## Ti4B2N (R-3m)
r²SCAN results
remark: the magnetic order is undecided
magnetic moment: 0.07 μB per atom

## La2MnIrN4 (I4/mmm)
r²SCAN results
magnetic moment: 0.00 μB per atom